Calculations on Ga$_3$In$_2$AsSb$_4$ (No. 44) with hybrid DFT (HSE06) yield a calculated largest E$_g$ near the Fermi energy of 0.284 eV and a calculated energy gap between occupied and unoccupied states of 0.284 eV.